First-principles data

Formula  Symmetry  Method  Density of states at the Fermi level [per eV per atom]
Sc<sub>6</sub>SbSe<sub>3</sub>  P2<sub>1</sub>/m, No. 11  r2SCAN meta-GGA  0.61
NbY<sub>5</sub>N<sub>6</sub>  C2/m, No. 12  r2SCAN meta-GGA  0.23
Zn<sub>5</sub>Ni<sub>4</sub>Fe  P4/mmm, No. 123  r2SCAN meta-GGA  0.35
Sc3MgPd4  I4/mmm  r2SCAN meta-GGA  0.55
In<sub>4</sub>IrRh<sub>2</sub>  R-3m, No. 166  r2SCAN meta-GGA  0.47
Au2Sn  I4/mmm  r2SCAN meta-GGA  0.29
Al<sub>4</sub>ZnPt<sub>3</sub>La<sub>2</sub>  P-4m2, No. 115  r2SCAN meta-GGA  0.70
Ir<sub>12</sub>Sr<sub>2</sub>Si<sub>7</sub>  P-6, No. 174  r2SCAN meta-GGA  0.37
Ti3V3N  Fd-3m  r2SCAN meta-GGA  1.10